orthorhombic Hf0.5Zr0.5O2 thin film between (111)-oriented TiN electrodes, with 5.6 additional oxygen atoms per square nanometer, Hf atom (bonded to 5 O at 2.09 to 2.20 Å and 1 B at 2.36 Å; bonded to the added B; 2.7 Å into the orthorhombic Hf0.5Zr0.5O2 from the electrode's outer plane that the polarization points towards) at interstitial B (1.6 Å into the orthorhombic Hf0.5Zr0.5O2 from the electrode's outer plane that the polarization points towards) in a stack by r2SCAN ΔSCF (remark: atoms' shifts narrowly missed their lab check; one small model of the interface; the oxide has a head-to-head domain wall; includes a wider rearrangement of the stack; atoms move off their sites; a final state screened by an electron from the metal, up to 1 eV under the poorly screened one; the oxide's binding energies are probably too high) => Hf 4f XPS binding energy difference (solid vs. Fermi level minus gas-phase HfF4 vs. vacuum level) -9.20 eV
metal-insulator-metal stack (monoclinic HfO2(010), Mo(110) electrodes, O excess of 5.6 atoms/nm²), Hf atom (bonded to 6 O at 2.02 to 2.19 Å and 1 Mo at 3.65 Å; 2.0 Å from the defect's centre; 3.1 Å into the monoclinic HfO2(010) from the electrode's outer plane) at an O vacancy (1.9 Å into the monoclinic HfO2(010) from the electrode's outer plane) in a stack by LAK ΔSCF on r2SCAN geometries (remark: atoms' shifts narrowly missed their lab check; one small model of the interface; the oxide's binding energies are probably too high) => Hf 4f XPS binding energy difference (solid vs. Fermi level minus gas-phase HfF4 vs. vacuum level) -8.84 eV
sandwich of non-crystalline HfO2 between TiN(001) slabs (oxygen content raised by 5.2 atoms per nm²), Hf atom (bonded to 6 O at 1.95 to 2.20 Å; bonded to the added O; 3.9 Å into the amorphous HfO2 from the electrode's outer plane) at interstitial O (4.3 Å into the amorphous HfO2 from the electrode's outer plane) in a stack by PBEsol ΔSCF on r2SCAN geometries (remark: atoms' shifts narrowly missed their lab check; one small model of the interface; the stack has a lower, rebuilt form; includes a wider rearrangement of the stack; atoms move off their sites; the oxide's binding energies are probably too high) => Hf 4f XPS binding energy difference (solid vs. Fermi level minus gas-phase HfF4 vs. vacuum level) -9.03 eV
a-HfO2 between ruthenium (0001) contacts, Hf atom (bonded to 5 O at 2.09 to 2.21 Å and 1 Ru at 2.69 Å; 2.5 Å into the amorphous HfO2 from the electrode's outer plane) in a stack by r2SCAN ΔSCF (remark: atoms' shifts narrowly missed their lab check; one small model of the interface; the stack has a lower, rebuilt form; the oxide's binding energies are probably too high) => Hf 4f XPS binding energy difference (solid vs. Fermi level minus gas-phase HfF4 vs. vacuum level) -9.21 eV
amorphous HfO2 between Ti3AlC(001) electrodes, Hf atom (bonded to 6 O at 2.05 to 2.76 Å and 1 Al at 2.97 Å; 2.4 Å into the amorphous HfO2 from the electrode's outer plane) in a stack by PBEsol ΔSCF on r2SCAN geometries (remark: atoms' shifts narrowly missed their lab check; one small model of the interface; the stack's own moments are left out; a final state screened by an electron from the metal, up to 1 eV under the poorly screened one; the oxide's binding energies are probably too high) => Hf 4f XPS binding energy difference (solid vs. Fermi level minus gas-phase HfF4 vs. vacuum level) -9.11 eV
monoclinic HfO2(010) between W(110) electrodes, Hf atom (bonded to 4 O at 2.03 to 2.17 Å and 3 W at 3.03 to 3.61 Å; 3.0 Å into the monoclinic HfO2(010) from the electrode's outer plane) in a stack by PBEsol ΔSCF on r2SCAN geometries (remark: atoms' shifts narrowly missed their lab check; one small model of the interface; a final state screened by an electron from the metal, up to 1 eV under the poorly screened one; the oxide's binding energies are probably too high) => Hf 4f XPS binding energy difference (solid vs. Fermi level minus gas-phase HfF4 vs. vacuum level) -8.92 eV
monoclinic HfO2(010) between Pt(111) electrodes, Hf atom (bonded to 4 O at 1.97 to 2.12 Å and 2 Pt at 2.67 to 3.29 Å; 2.7 Å into the monoclinic HfO2(010) from the electrode's outer plane) in a stack by r2SCAN ΔSCF (remark: atoms' shifts narrowly missed their lab check; one small model of the interface; the oxide's binding energies are probably too high) => Hf 4f XPS binding energy difference (solid vs. Fermi level minus gas-phase HfF4 vs. vacuum level) -9.17 eV
TaN(001)/m-HfO2(001)/TaN(001) MIM structure, Hf atom (bonded to 4 O at 2.04 to 2.27 Å and 1 N at 2.27 Å; 2.4 Å into the monoclinic HfO2(001) from the electrode's outer plane) in a stack by PBEsol ΔSCF on r2SCAN geometries (remark: atoms' shifts narrowly missed their lab check; one small model of the interface; the stack has a lower, rebuilt form; a final state screened by an electron from the metal, up to 1 eV under the poorly screened one; the oxide's binding energies are probably too high) => Hf 4f XPS binding energy difference (solid vs. Fermi level minus gas-phase HfF4 vs. vacuum level) -8.34 eV
TaC(001)/m-HfO2(001)/TaC(001) MIM structure, Hf atom (bonded to 4 O at 1.93 to 2.28 Å and 1 C at 2.38 Å; 2.5 Å into the monoclinic HfO2(001) from the electrode's outer plane) in a stack by r2SCAN ΔSCF (remark: atoms' shifts narrowly missed their lab check; one small model of the interface; a final state screened by an electron from the metal, up to 1 eV under the poorly screened one; the oxide's binding energies are probably too high) => Hf 4f XPS binding energy difference (solid vs. Fermi level minus gas-phase HfF4 vs. vacuum level) -8.75 eV